Simulation summary

[SCAN] MoTaW8Nb4 (space group Amm2, No. 38) (remark: doubtful: it includes the strain energy of another functional's geometry): energy of mixing from Nb2W4Mo and Nb2W4Ta in the Fmm2 structure = -18.90 meV/atom